Simulation summary

| compound | space group | case | method | lattice constant a [Å] | lattice constant b [Å] | lattice constant c [Å] | density [g/cm³] | mean distance to the nearest neighbour [Å] | shortest distance from N to its first shell of neighbours [Å] |
|---|---|---|---|---|---|---|---|---|---|
| SiGe₂N₄ | No. 11 | (001) plane strained biaxially by +1.5% | DFT-r2SCAN | 7.995 | 3.065 | 7.865 | 4.575 | 1.783 | 1.727 |